LaLi<sub>3</sub>As<sub>2</sub> (P-3m1) (share: 5) was studied in HSE06 with 5% exact exchange, where its E<sub>g</sub> (HSE06, α = 5%) equals 0.57 eV.